Within PBEsol, Ag$_9$Au in P4/mmm is found to have a formation energy of -0.01 eV/atom. Within r2SCAN+D4, ZnCd$_2$HgS$_3$Se in Pm is found to have an electron effective mass of 0.11 m_e. Within WC+SOC, Ru$_2$NiAl$_3$ in P$\bar{3}$m1 (at 5 GPa) is found to have a calculated band gap of 0.00 eV. ScCuSe$_2$ in R$\bar{3}$m was studied in HSE06, where its density equals 4.365 g/cm³, its mean distance to the nearest neighbour equals 2.377 Å, its lattice constant a equals 3.972 Å, its lattice constant c equals 22.26 Å and its mean distance from the Se site to its first shell of neighbours equals 2.266 Å. In experiments on ScCuSe2 (trigonal, P-3), the density is 5.39 g/cm³ (X-ray). GaN (+1.2% uniaxial strain along [1-100]) was studied in PBEsol, where its lowest optical phonon at the zone centre (negative if imaginary) equals 137.7 cm⁻¹, its mean lattice thermal conductivity at 300 K equals 207.5 W/(m K), its lattice thermal conductivity across the c axis at 300 K equals 207.9 W/(m K), its lattice thermal conductivity along the c axis at 300 K equals 206.5 W/(m K) and its mean lattice thermal conductivity at 300 K with a single isotope of each element equals 280.6 W/(m K). In the lab, GaN (P63mc) shows a thermal conductivity of 2 W/(cm K) (single crystal, 1e+18 carriers per cm³, in the basal plane, 298 K, n-type, laser flash). In the lab, unstrained GaN (P63mc) shows a thermal conductivity of 200 W/(m K) (along c). In the lab, unstrained GaN (wurtzite, P63mc) shows a thermal conductivity of 2 W/(cm K). Within PBEsol, Cu$_3$VS$_3$Te in R3m is found to have a formation energy of -0.53 eV/atom. Within MACE-MPA-0 (machine-learned potential), WPd$_2$Ag in P4/mmm (+0.75% biaxial strain in the (001) plane) is found to have a lowest optical phonon at the zone centre (negative if imaginary) of 79.27 cm⁻¹. Ti$_4$Ru$_3$Al in Pmmm was studied in r2SCAN+D3(BJ)-ATM+SOC, where its formation energy equals -0.70 eV/atom. Within LDA, Sn2Ge3Si3 in Cm (remark: doubtful: the gap is so narrow that the bands may be inverted) is found to have an electron effective mass of 0.25 m_e. Within SevenNet-l3i5 (machine-learned potential), Pd$_6$In$_3$Mg$_2$Ga in Cmmm (remark: doubtful: it relaxed to a cell whose proportions differ from the given one's by over 8%) is found to have a lowest optical phonon at the zone centre (negative if imaginary) of 21.30 cm⁻¹. Within LDA, NaTaSe$_2$ in P$\bar{6}$m2 is found to have a volume of 19.3 Å³/atom. ordered Sn$_{3.5}$Ge$_{1.5}$Pb in P3m1 was studied in LDA, where its density of states within about 0.4 eV of the Fermi level equals 0.139 states/eV per atom.